compound & space group & functional & total (electronic + ionic) dielectric constant \\
\hline
LaAuS2 & C2/m & DFT (r2SCAN) & 12.5 \\